Calculated properties

- splitting of surface-bound AlCl into adsorbed aluminum and chlorine atoms on Mo(321): optB88-vdW//rev-vdW-DF2 (remark: this method puts whole depositions too far uphill) ΔE_r (each adsorbed species calculated separately) -0.49 eV
- reaction Ru(Me-amd)(CO)2* → Ru(Me-amd)(CO)* + CO* on Ru(10-15), Me-amd: N,N'-dimethylacetamidinate: r²SCAN+rVV10//rev-vdW-DF2 (remark: this method puts whole depositions too far uphill) ΔE_r (each adsorbed species calculated separately) -0.22 eV
- elementary step CH₂CCH₂* + * → CH₂C* + CH₂* on tetragonal WSi₂(112) with Si termination: RPBE//rev-vdW-DF2 (remark: not checked against measurements; the surface itself rearranges) ΔE_r (each adsorbed species calculated separately) 0.15 eV
- Si₂Cl₆(ads) → 2 SiCl₃(ads) on Mo₃Si(110) with Si termination: r²SCAN+rVV10//rev-vdW-DF2 (remark: not checked against measurements) ΔE_r (each adsorbed species calculated separately) -1.88 eV
- WOF(ads) → WO(ads) + F(ads) on the W(110) surface: r²SCAN+rVV10//rev-vdW-DF2 (remark: this method puts whole depositions too far uphill) ΔE_r (each adsorbed species calculated separately) 1.09 eV
- COH* → CO* + H* on Al/Ni-terminated NiAl(110): r²SCAN+rVV10//rev-vdW-DF2 (remark: not checked against measurements) ΔE_r (each adsorbed species calculated separately) -1.18 eV
- a-SiO₂ with a surface OH coverage of 4.1 per nm², reaction O-H* + Ru(tmm)(CO)3 → O-Ru(CO)3(tmm·H)* (Ru(tmm)(CO)3 = tricarbonyl(trimethylenemethane)ruthenium) at a full inhibitor layer of (dimethylamino)trimethylsilane (bound by SiMe3(NMe2) + H* → SiC3H9* + C2H7N; 2.8 per nm²), 1.45 nm² periodic slab model: rev-vdW-DF2//r²SCAN+rVV10 (remark: not checked against measurements; one patch of a glass that a learned potential made; the slab has a lower form) energy of the adsorbed products relative to the separated reactants 1.86 eV
- amorphous Si3N4 with 4.3 NH2 and 4.3 NH per nm², reaction MoF6 → MoF5* + F* (opening one of the surface's Si-N bonds), 1.16 nm² cell: optB88-vdW//r²SCAN+rVV10 (remark: not checked against measurements; its edge-sharing tetrahedra may be unusually reactive; one patch of a glass that a learned potential made; the slab has a lower form) energy of the adsorbed products relative to the separated reactants -1.87 eV
- OH* → H* + O* on O-precovered Rh(111) (7.9 O atoms/nm²), periodic surface cell of 1.01 square nanometres: RPBE//rev-vdW-DF2 (remark: not checked against measurements; the layer rearranges into a higher form than its reference, and a lower one may exist; the search may have missed a lower arrangement of the layer) ΔE_r (each adsorbed species calculated separately) 0.50 eV
- the reaction Al(C2H5)3Cl* → Al(C2H5)2Cl* + C2H5* on Al-terminated γ-TiAl(110): r²SCAN+rVV10//rev-vdW-DF2 (remark: this method puts whole depositions too far uphill; the slab's lower magnetic state isn't used) ΔE_r (each adsorbed species calculated separately) -0.55 eV
- AlN(0001), with NH2 on three in four of the top Al atoms and NH3 on the rest, reaction N-H* + Hf(OiPr)4 → N-Hf(OiPr)3* + iPrOH (Hf(OiPr)4 = tetraisopropoxohafnium), 1.00 nm² cell: rev-vdW-DF2//r²SCAN+rVV10 (remark: not checked against measurements; the polar slab has an unscreened field) energy of the adsorbed products relative to the separated reactants -1.28 eV, reaction energy from the separated reactants to the separated products -0.91 eV, desorption energy of the gaseous by-product 0.37 eV
- 4H-polytype SiC(000-1) otherwise covered by H, reaction SiH3* → SiH2* + H* (decomposition of an adsorbed fragment; the group's H moves to a surface C atom that is two bonds from its site) at two neighbouring top atoms (C-SiH3 and bare C), 0.98 nm² simulation cell: r²SCAN+rVV10 (remark: not checked against measurements) net energy change on reaction, ΔE -0.47 eV
- dissociation of Al(CH₃CH(CH₂)CH₃)Cl* into AlCl* and CH₃CH(CH₂)CH₃* on Al/Rh-terminated RhAl(110): r²SCAN+rVV10//rev-vdW-DF2 (remark: this method puts whole depositions too far uphill) ΔE_r (each adsorbed species calculated separately) -0.04 eV
- H-covered Ge(001)-2×1, strained by +1.5% in its plane, reaction H* + H* → H2(g) (recombinative desorption) with one atom from each of two neighbouring top atoms that aren't dimerised (GeH-H and GeH-H), 2.64 nm² cell: rev-vdW-DF2//r²SCAN+rVV10 (remark: not checked against measurements) reaction energy to the separated products -0.11 eV, reaction energy to the adsorbed products, before desorption -0.13 eV, desorption energy of the gaseous product 0.02 eV
- Ta(NH₂)F₄* → Ta(NH₂)F₃* + F* on the N-terminated ε-TaN(10-11) surface: RPBE//rev-vdW-DF2 (remark: this method puts whole depositions too far uphill) ΔE_r (each adsorbed species calculated separately) -0.99 eV
- the reaction HF* → F* + H* on Si-terminated CoSi2(111): optB88-vdW//rev-vdW-DF2 (remark: not checked against measurements) ΔE_r (each adsorbed species calculated separately) -1.23 eV
- the reaction cyclo[CH2CH2CH2CH2CH2CH2CH2CH]* → cyclo[CH2CH2CH2CH2CH2CH2CHCH]* + H* on Cu(111): r²SCAN+rVV10//rev-vdW-DF2 (remark: not checked against measurements) ΔE_r (each adsorbed species calculated separately) -0.34 eV
- dissociation of adsorbed IrF into Ir and F adatoms on Si-terminated IrSi(011) (lattice constants b < a < c): RPBE//rev-vdW-DF2 (remark: this method puts whole depositions too far uphill) ΔE_r (each adsorbed species calculated separately) -0.99 eV